Computed values

Calculations on antimony substituting for silicon (SbSi) in Mg₂Si₂Y (No. 10) (1 of 12 replaced) with mBEEF yield a density of states within about 0.4 eV of the Fermi level of 0.313 states/eV per atom. With r²SCAN, we obtain for the (010) facet of CuInS₃Sr (No. 11) (7.8 Å slab) an ionization energy of 5.0 eV. Calculations on Fe₄Si₂Zr (No. 136) with r²SCAN (remark: doubtful) yield an elastic constant C11 of 106.2 GPa, an elastic constant C12 of 170.9 GPa, an elastic constant C13 of 140.1 GPa, an elastic constant C33 of 228.9 GPa and an elastic constant C44 of 42.06 GPa. With WC, we obtain for the (001) facet of Ag₃GaMgZn (No. 11) (8.9 Å slab) (remark: doubtful) a work function of 3.9 eV. With r2SCAN+rVV10, we obtain for the (110) facet of C₅HfTi₄ (No. 139) (4.4 Å slab) a surface energy of 2.1 J/m². With r2SCAN+SOC, we obtain for cadmium substituting for silver (CdAg) in AgCuIn₂Te₄ (No. 121) (1 of 4 replaced) (remark: doubtful: it includes the strain energy of another functional's geometry) a substitution energy of 0.0 eV. With r2SCAN+rVV10, we obtain for the (010) facet of double perovskite NbO₆ScSr₂ (No. 14) (11.4 Å slab) an ionization energy of 6.0 eV. With r²SCAN, we obtain for the (101̄0) facet of Sb₂ZnZr₆ (No. 189) (6.6 Å slab) a mean distance to the nearest neighbour of 2.822 Å, a distance between the film's outermost nuclei of 4.589 Å and a shortest distance between two atoms of 2.661 Å.